r2SCAN predicts that ordered Cd0.75Zn0.25S (P-43m) (at the lattice parameters of Cd3ZnSe4) has a calculated lowest direct band-gap energy E_dir of 1.353 eV.